Calculated properties

[GGA-PBEsol] MnZn₅ [Cmmm]: net magnetic moment μ = 0.42 Bohr magnetons per atom